Simulation summary

La-Mg-Ni-Au compound La$_{2}$Mg$_{4}$NiAu (space group Amm2)
functional: r2SCAN meta-GGA
permittivity at 633 nm (ε1): -7.5
permittivity at 633 nm (ε2): 25